When Ag1 Au4 Mn1 (space group #123) is calculated with MACE-MPA-0 (machine-learned potential) (remark: not the ground state; without LO-TO splitting), the highest Γ-point phonon frequency is 158 cm⁻¹.

We ran DFT (LDA) on Sr5CaO6 (space group C2/m) (remark: without LO-TO splitting) and found that its highest Γ-point phonon frequency is 453 cm⁻¹.

When Au1 Cu2 In1 Sn4 (space group #164) is calculated with DFT-PBEsol (remark: without LO-TO splitting), the highest Γ-point phonon frequency is 187 cm⁻¹.

When B2 C1 Rh2 Th1 (space group #139) is calculated with DFT-PBEsol (remark: without LO-TO splitting), the highest Γ-point phonon frequency is 1228 cm⁻¹.

We ran DFT-PBEsol on Au1 Ni1 Sb1 (space group #216) (remark: without LO-TO splitting) and found that its highest Γ-point phonon frequency is 212 cm⁻¹.

When Mo2 Ni1 Ru3 (space group #187) is calculated with MACE-MPA-0 (machine-learned potential) (remark: without LO-TO splitting), the highest Γ-point phonon frequency is 181 cm⁻¹.

We ran MACE-MPA-0 (machine-learned potential) on Co4 Ir1 Ru2 (space group #160) (remark: without LO-TO splitting) and found that its highest Γ-point phonon frequency is 230 cm⁻¹.

When HfTiNi2Si2 (space group R3m) is calculated with DFT-PBEsol (remark: without LO-TO splitting), the highest Γ-point phonon frequency is 357 cm⁻¹.